{"formula": "TaWMo2S8", "sg": "Pmm2", "case": "+3.6% uniaxial strain along [100], other dimensions held", "xc": "PBE+D3(BJ)", "avg. NN distance rNN [Å]": 2.413, "minimum distance from S to its nearest neighbors [Å]": 2.405, "longest S bond length in the first coordination shell [Å]": 2.454}
{"formula": "MnFeAs", "sg": "P-62m, No. 189", "case": "(10-10) plane strained biaxially by -0.75%", "xc": "GGA-PBE", "remark": "doubtful: the result may have an error that comes from the set-up or the analysis", "avg. NN distance rNN [Å]": 2.418}